Simulation summary

With GW (G0W0 from PBE), we obtain for Ba<sub>2</sub>S<sub>3</sub> in I4<sub>1</sub>md, No. 109 (+4.5% axial strain in the [001] direction) a computed min. direct gap of 3.010 eV.